DFT results

* gas-phase ligand-exchange reaction SiHF3 + AlH3 → SiH2F2 + AlH2F: ωB97M-V//ωB97X-D3(BJ) (remark: not checked against measurements) 298 K reaction enthalpy -28.3 kJ mol⁻¹, ΔrG(100 °C, 1 bar) -35.1 kJ mol⁻¹, ΔrG(200 °C, 1 bar) -36.8 kJ mol⁻¹, ΔrG(300 °C, 1 bar) -38.4 kJ mol⁻¹, ΔrG(400 °C, 1 bar) -40.0 kJ mol⁻¹
* a-In-Zn-O (cation ratio In:Zn = 5:1), O atom (bonded to 1 In and 3 Zn; 2.87 Å from the defect) at an O vacancy holding two H (charge 0; as two H on metals; the missing O was bonded to 2 In and 1 Zn; nearest metals Zn at 1.9 Å, In at 2.2 Å, In at 2.4 Å, Zn at 3.2 Å and In at 3.4 Å): HSE06 on r2SCAN geometries (remark: such values missed their lab check; a learned potential made the glass; the structure isn't a minimum in HSE06; the sign means little, as η is near 1) ¹⁷O quadrupole coupling constant (C_Q) -2.58 MHz
* alpha-quartz SiO2, C–Mg defect pair (C_O–Mg_Si), in its lowest form at each charge: HSE (remark: depends on the cell's size; the supercell may bias an open shell's anisotropy; not checked against measurements) ΔE_form at ε_vol = -1.5% (hydrostatic), q = +1, EF at VBM -124 meV, ΔE_form at ε_vol = +1.5% (hydrostatic), q = +1, EF at VBM 144 meV, formation energy at -2% (001) biaxial strain relative to the unstrained crystal, charge state +1, Fermi level at the valence band maximum -233 meV, formation energy at +2% (001) biaxial strain relative to the unstrained crystal, charge state +1, Fermi level at the valence band maximum 376 meV, formation enthalpy change of the defect in charge state +1 with uniaxial loading along [100] to -1% strain, preferred orientation, Fermi energy at the valence-band edge -155 meV, formation enthalpy change of the defect in charge state +1 with uniaxial loading along [100] to +1% strain, preferred orientation, Fermi energy at the valence-band edge 15 meV
* cubic cobalt silicide CoSi (P213), freestanding 1.1-nm-thick (100)-oriented thin film, 20 atomic layers, both faces Co/Si-terminated and cut 0.87 Å above the next Co/Si layer, with 5.2 N atoms/nm² adsorbed in an ordered layer on the top face: r²SCAN (remark: not checked against measurements; magnetic here, unlike the bulk, perhaps spuriously; the adsorbed layer is unstable against desorbing as molecules) surface binding energy per adsorbed N atom with respect to ½ N2 (negative if favourable, not ZPE-corrected) 0.20 eV